Computed values

When a vacancy–Sn defect pair (V_Zn–Sn_Zn) in ZnO (charge +1, spin 1/2, about C1 symmetry, nucleus: Zn with 4 O at 1.94 to 2.00 Å, 2.0 Å from the atom with the most spin) is calculated with DD-PBE0 on HSE06 geometries, the ⁶⁷Zn quadrupolar coupling constant C_Q is 15.9 MHz and the Voronoi atomic spin population ρ is 0.007 electrons.